Compound	Space group	System	Method	Remark	γ_surf [J m⁻²]
NbAs2	C2/m	(100) surface, 12.3 Å film	PBEsol	doubtful: it includes the strain energy of another functional's geometry	1.64